{"formula": "In2AlSbSe6", "sg": "C2/c", "xc": "HSE06 hybrid DFT", "calculated electronic band gap [eV]": 1.86}
{"formula": "HfN4Sc5", "sg": "C2/m", "xc": "r2SCAN meta-GGA", "perceptual lightness L*": 73, "a* coordinate in CIELAB color space": -2, "b* coordinate in CIELAB colour space": 21, "chroma (C*ab)": 21}
{"formula": "BiO3Sc", "sg": "P21/c", "xc": "r2SCAN shifted to the HSE06 gap", "n (λ = 589 nm, E at 5° to c)": 2.29, "refractive index along the b axis at 589 nm": 2.32, "589 nm index of refraction with vibration direction approximately normal to (100)": 2.36}
{"formula": "CoGaLa2Sb", "sg": "P4/mmm", "xc": "r2SCAN+rVV10", "dip position in the reflection spectrum [nm]": 440, "dip reflectivity R_dip [%]": 46}
{"formula": "ordered Hf0.5Zr1.5Ni", "sg": "Fmm2", "xc": "r2SCAN meta-GGA", "real part of the dielectric function at 633 nm": -9.1, "ε2 at 633 nm": 24}
{"formula": "Co2IPr2", "sg": "P63/mmc", "xc": "r2SCAN+rVV10", "perceptual lightness L*": 74, "a* coordinate in CIELAB color space": 1, "b* coordinate in CIELAB colour space": 1, "chroma (C*ab)": 1}
{"formula": "LaNaNiO6W", "sg": "P21/m", "xc": "r2SCAN+U", "⟨μ_spin(Ni)⟩ including induced moments [Bohr magnetons]": 2}
{"formula": "AsPd8Si2", "sg": "C2/m", "xc": "r2SCAN meta-GGA", "4d orbital population per Pd atom (occupied states)": 9.3, "normalized first moment of the occupied Pd 4d projected density of states about EF [eV]": -3.27, "3p orbital population per Si atom (occupied states)": 2.7, "normalized first moment of the occupied Si 3p projected density of states about EF [eV]": -4.67, "4s orbital population per As atom (occupied states)": 1.6, "normalized first moment of the occupied As 4s projected density of states about EF [eV]": -12.14}